crystal, symmetry, system, functional, bulk resistivity at room temperature [uOhm cm]
Pt2CuAl5, Pm, on the lattice of Ni2CuAl5, r²SCAN, 14.4